Simulation summary

| Crystal | Space group | Case | Theory | Remark | Result |
|---|---|---|---|---|---|
| TiSi | Cmmm | neutral V_{Ti}, in the titanium-rich limit, using a cell of 32 atoms | HSE06 | doubtful: it includes the strain energy of another functional's geometry | formation energy E_f 1.73 eV |
| ordered Sc0.5In0.5N | P3m1 | - | MS-PBEl | - | theoretical widest gap in the density of states around E_F 1.281 eV; theoretical electronic gap between occupied and empty levels 1.281 eV |
| Zr4PdAu | P4/mmm | neutral Au_{Zr} (14-fold site), 24-atom supercell | PBEsol | - | density of states N(E) averaged over approximately E_F ± 0.4 eV 0.806 states/eV per atom |
| OsTlO3 | R-3 | - | HISS | doubtful: the gap is so narrow that the bands may be crossed or inverted | theoretical smallest direct gap 0.275 eV |